Relaxed structures from a DFT study of these cases:
- solid SbBr3; molecular crystal
- gaseous SbBr3

They can include metastable forms, forms that only their symmetry keeps from distorting, and reference structures, such as a clean host or a free molecule. Many lattices were held, and may come from another functional.

The crystal (SbBr3), relaxed in rev-vdW-DF2 with the lattice free:
{"group": "Pnma", "cell": {"a": 8.122, "b": 9.554, "c": 6.718}, "sites": [["Br", "4c", 0.0632, 0.75, 0.648], ["Br", "8d", 0.1844, 0.5618, 0.1393], ["Sb", "4c", 0.0246, 0.25, 0.9844]]}
